First-principles data

When triclinic ordered Mg0.75Zn0.25GeAs2 (P1) is calculated with rev-vdW-DF2 (remark: doubtful: it includes the strain energy of another functional's geometry), the formation enthalpy is -0.21 eV/atom.